Computed values

We ran r2SCAN+rVV10//rev-vdW-DF2 on atomic O adsorbed on Ru(0001) precovered with 1.9 chd per nm² (1.59 nm² cell, chd: 1,3-cyclohexadiene) (remark: the same calculation in rev-vdW-DF2 missed its lab check on clean surfaces; the clean surface's cell may differ in width) and found that its E_ads − E_ads(clean surface), positive if weaker is -0.03 eV.

When H2 adsorbed on Mo(110) precovered with 7.1 CO per nm² (1.12 nm² cell) is calculated with optB88-vdW//rev-vdW-DF2 (remark: the same calculation in rev-vdW-DF2 missed its lab check on clean surfaces; it may split as it lands), the E_ads − E_ads(clean surface), positive if weaker is 0.05 eV.

When Ni(acac)2 adsorbed on Al/Ni-terminated NiAl(110) precovered with 7.3 CH3 per nm² (1.64 nm² cell, acac: acetylacetonate) is calculated with RPBE//rev-vdW-DF2 (remark: the same calculation in rev-vdW-DF2 missed its lab check on clean surfaces; it binds differently on the clean surface), the E_ads − E_ads(clean surface), positive if weaker is 0.71 eV.

When Ir(MeCp) adsorbed on Ir(111) precovered with 5.0 O per nm² (surface cell area 1.61 nm²) is calculated with r2SCAN+rVV10//rev-vdW-DF2 (remark: the same calculation in rev-vdW-DF2 missed its lab check on clean surfaces; the clean surface's cell may differ in width), the E_ads − E_ads(clean surface), positive if weaker is 0.10 eV.

When H2 adsorbed on Rh(111) precovered with 2.5 acac per nm² (1.57 nm² cell, acac: acetylacetonate) is calculated with rev-vdW-DF2 (remark: this method missed its lab check on clean surfaces; it may split as it lands; the clean surface's cell may differ in width), the E_ads − E_ads(clean surface), positive if weaker is 0.12 eV.